DFT results

In1 Se3 Si1 (space group No. 162) / HSE06 + SOC / thermoelectric power of the undoped crystal at 900 K with density-of-states scattering -862 μV/K
Ag1 Sc1 Te2 (space group No. 164) / r2SCAN + SOC (remark: The undoped crystal's own electrons and holes change the coefficient by 10 μV/K or more up to 10¹⁸ per cm³ at 300 K, up to 10¹⁹ at 600 K and up to 10²⁰ at 900 K, and the second set's often at heavier doping and lower temperature too. Those values hang on the gap, and on giving electrons and holes the same relaxation time. r2SCAN usually makes a gap too narrow. HSE06 gives these bands a gap of 0.52 eV) / thermoelectric power of the undoped crystal at 300 K with density-of-states scattering 272 μV/K / thermoelectric power of the undoped crystal at 600 K with density-of-states scattering 158 μV/K / thermoelectric power of the undoped crystal at 900 K with density-of-states scattering 117 μV/K
Cu2ZnIn2S5 (space group Cm) / r2SCAN + SOC (remark: The undoped crystal's own electrons and holes change the coefficient by 10 μV/K or more up to 10¹⁹ per cm³ at 600 K and up to 10²⁰ at 900 K, and the second set's often at heavier doping and lower temperature too. Those values, of which some even have their sign reversed, hang on the gap, and on giving electrons and holes the same relaxation time. r2SCAN usually makes a gap too narrow. HSE06 gives these bands a gap of 1.17 eV) / thermoelectric power of the undoped crystal at 300 K with density-of-states scattering -488 μV/K / thermoelectric power of the undoped crystal at 600 K with density-of-states scattering -244 μV/K / thermoelectric power of the undoped crystal at 900 K with density-of-states scattering -168 μV/K
hafnium triselenide (space group No. 11) / HSE06 + SOC / thermoelectric power of the undoped crystal at 600 K with density-of-states scattering -119 μV/K / thermoelectric power of the undoped crystal at 900 K with density-of-states scattering -174 μV/K
CuAu-I ordered InGaAs2 (space group P-4m2) / HSE06 + SOC / thermoelectric power of the undoped crystal at 300 K with density-of-states scattering -1001 μV/K / thermoelectric power of the undoped crystal at 600 K with density-of-states scattering -495 μV/K / thermoelectric power of the undoped crystal at 900 K with density-of-states scattering -320 μV/K
As3 Mg2 Sr2 (space group No. 12) / r2SCAN + SOC (remark: The undoped crystal's own electrons and holes change the coefficient by 10 μV/K or more up to 10¹⁸ per cm³ at 600 K and up to 10¹⁹ at 900 K, and the second set's often at heavier doping and lower temperature too. Those values hang on the gap, and on giving electrons and holes the same relaxation time. r2SCAN usually makes a gap too narrow. HSE06 gives these bands a gap of 1.00 eV) / thermoelectric power of the undoped crystal at 600 K with density-of-states scattering 98 μV/K / thermoelectric power of the undoped crystal at 900 K with density-of-states scattering 121 μV/K
Al1 As1 Ga1 Sb1 (space group No. 160) / r2SCAN + SOC (remark: The undoped crystal's own electrons and holes change the coefficient by 10 μV/K or more up to 10¹⁹ per cm³ at 300 K, up to 10¹⁹ at 600 K and up to 10²⁰ at 900 K, and the second set's often at heavier doping and lower temperature too. Those values, of which some even have their sign reversed, hang on the gap, and on giving electrons and holes the same relaxation time. r2SCAN usually makes a gap too narrow. HSE06 gives these bands a gap of 0.04 eV) / thermoelectric power of the undoped crystal at 300 K with density-of-states scattering -112 μV/K / thermoelectric power of the undoped crystal at 600 K with density-of-states scattering -117 μV/K / thermoelectric power of the undoped crystal at 900 K with density-of-states scattering -99 μV/K
As1 Cu3 O4 (space group No. 215) / HSE06 + SOC / thermoelectric power of the undoped crystal at 300 K with density-of-states scattering -577 μV/K / thermoelectric power of the undoped crystal at 900 K with density-of-states scattering -194 μV/K
NaAuO2 (space group Cmcm) / r2SCAN + SOC / thermoelectric power of the undoped crystal at 900 K with density-of-states scattering -745 μV/K
chalcopyrite BeSnAs2 / r2SCAN + SOC (remark: The undoped crystal's own electrons and holes change the coefficient by 10 μV/K or more up to 10¹⁸ per cm³ at 900 K, and the second set's often at heavier doping and lower temperature too. Those values hang on the gap, and on giving electrons and holes the same relaxation time. r2SCAN usually makes a gap too narrow. HSE06 gives these bands a gap of 1.22 eV) / thermoelectric power of the undoped crystal at 600 K with density-of-states scattering 170 μV/K / thermoelectric power of the undoped crystal at 900 K with density-of-states scattering 101 μV/K
barium diselenide (space group No. 15) / HSE06 + SOC / thermoelectric power of the undoped crystal at 900 K with density-of-states scattering -886 μV/K
O1 Sb2 Sr2 Zn2 (space group No. 194) / r2SCAN + SOC (remark: The undoped crystal's own electrons and holes change the coefficient by 10 μV/K or more up to 10¹⁸ per cm³ at 900 K, and the second set's often at heavier doping and lower temperature too. Those values hang on the gap, and on giving electrons and holes the same relaxation time. r2SCAN usually makes a gap too narrow. HSE06 gives these bands a gap of 0.94 eV) / thermoelectric power of the undoped crystal at 600 K with density-of-states scattering 476 μV/K / thermoelectric power of the undoped crystal at 900 K with density-of-states scattering 286 μV/K
Cu2 Hg1 S2 Se2 Sn1 (space group No. 5) / r2SCAN + SOC (remark: The undoped crystal's own electrons and holes change the coefficient by 10 μV/K or more up to 10¹⁹ per cm³ at 300 K, up to 10²⁰ at 600 K and up to 10²⁰ at 900 K, and the second set's often at heavier doping and lower temperature too. Those values, of which some even have their sign reversed, hang on the gap, and on giving electrons and holes the same relaxation time. r2SCAN can close a real gap. HSE06 gives these bands a gap of 0.49 eV) / thermoelectric power of the undoped crystal at 300 K with density-of-states scattering -52 μV/K / thermoelectric power of the undoped crystal at 600 K with density-of-states scattering -39 μV/K / thermoelectric power of the undoped crystal at 900 K with density-of-states scattering -30 μV/K
CdI2-type hafnium diselenide / HSE06 + SOC / thermoelectric power of the undoped crystal at 600 K with density-of-states scattering 557 μV/K / thermoelectric power of the undoped crystal at 900 K with density-of-states scattering 350 μV/K
ordered Cd0.5Zn0.5Te (space group No. 8) / r2SCAN + SOC / thermoelectric power of the undoped crystal at 600 K with density-of-states scattering -1009 μV/K / thermoelectric power of the undoped crystal at 900 K with density-of-states scattering -676 μV/K
Mo1 Se2 Te6 W3 (space group No. 156) / HSE06 + SOC / thermoelectric power of the undoped crystal at 300 K with density-of-states scattering -276 μV/K / thermoelectric power of the undoped crystal at 600 K with density-of-states scattering -148 μV/K / thermoelectric power of the undoped crystal at 900 K with density-of-states scattering -133 μV/K
Ba2 N4 Ti1 Zr1 (space group No. 99) / r2SCAN + SOC (remark: The undoped crystal's own electrons and holes change the coefficient by 10 μV/K or more up to 10¹⁸ per cm³ at 900 K, and the second set's often at heavier doping and lower temperature too. Those values hang on the gap, and on giving electrons and holes the same relaxation time. r2SCAN usually makes a gap too narrow. HSE06 gives these bands a gap of 1.86 eV) / thermoelectric power of the undoped crystal at 600 K with density-of-states scattering -862 μV/K / thermoelectric power of the undoped crystal at 900 K with density-of-states scattering -631 μV/K
ErPdSb (space group F-43m) / HSE06 / thermoelectric power of the undoped crystal at 300 K with density-of-states scattering 681 μV/K / thermoelectric power of the undoped crystal at 600 K with density-of-states scattering 356 μV/K / thermoelectric power of the undoped crystal at 900 K with density-of-states scattering 247 μV/K
Nb2Se9 (space group P-1) / r2SCAN + SOC (remark: The undoped crystal's own electrons and holes change the coefficient by 10 μV/K or more up to 10¹⁸ per cm³ at 600 K and up to 10¹⁹ at 900 K, and the second set's often at heavier doping and lower temperature too. Those values, of which some even have their sign reversed, hang on the gap, and on giving electrons and holes the same relaxation time. r2SCAN usually makes a gap too narrow. HSE06 gives these bands a gap of 1.48 eV) / thermoelectric power of the undoped crystal at 600 K with density-of-states scattering -673 μV/K / thermoelectric power of the undoped crystal at 900 K with density-of-states scattering -478 μV/K
K2Ni3S4 (space group Fddd) / r2SCAN + SOC (remark: The undoped crystal's own electrons and holes change the coefficient by 10 μV/K or more up to 10¹⁸ per cm³ at 600 K and up to 10¹⁹ at 900 K, and the second set's often at heavier doping and lower temperature too. Those values, of which some even have their sign reversed, hang on the gap, and on giving electrons and holes the same relaxation time. r2SCAN usually makes a gap too narrow. HSE06 gives these bands a gap of 2.20 eV) / thermoelectric power of the undoped crystal at 600 K with density-of-states scattering -485 μV/K / thermoelectric power of the undoped crystal at 900 K with density-of-states scattering -392 μV/K
delta′-niobium nitride (space group No. 194) / HSE06 + SOC / thermoelectric power of the undoped crystal at 300 K with density-of-states scattering -4 μV/K / thermoelectric power of the undoped crystal at 600 K with density-of-states scattering -8 μV/K / thermoelectric power of the undoped crystal at 900 K with density-of-states scattering -14 μV/K
As1 Ru1 Sb1 (space group No. 31) / r2SCAN + SOC (remark: The undoped crystal's own electrons and holes change the coefficient by 10 μV/K or more up to 10¹⁹ per cm³ at 600 K and up to 10²⁰ at 900 K, and the second set's often at heavier doping and lower temperature too. Those values hang on the gap, and on giving electrons and holes the same relaxation time. r2SCAN usually makes a gap too narrow. HSE06 gives these bands a gap of 0.72 eV) / thermoelectric power of the undoped crystal at 300 K with density-of-states scattering -34 μV/K / thermoelectric power of the undoped crystal at 600 K with density-of-states scattering -136 μV/K / thermoelectric power of the undoped crystal at 900 K with density-of-states scattering -141 μV/K
hR3-calcium disilicide / r2SCAN + SOC (remark: The undoped crystal's own electrons and holes change the coefficient by 10 μV/K or more up to 10²⁰ per cm³ at 300 K, up to 10²¹ at 600 K and up to 10²¹ at 900 K, and the second set's often at heavier doping and lower temperature too. Those values, of which some even have their sign reversed, hang on the overlap, and on giving electrons and holes the same relaxation time. r2SCAN can close a real gap) / thermoelectric power of the undoped crystal at 300 K with density-of-states scattering 35 μV/K / thermoelectric power of the undoped crystal at 600 K with density-of-states scattering 70 μV/K / thermoelectric power of the undoped crystal at 900 K with density-of-states scattering 70 μV/K
BaSb3 (space group C2/m) / HSE06 + SOC / thermoelectric power of the undoped crystal at 300 K with density-of-states scattering 20 μV/K / thermoelectric power of the undoped crystal at 600 K with density-of-states scattering 30 μV/K / thermoelectric power of the undoped crystal at 900 K with density-of-states scattering 32 μV/K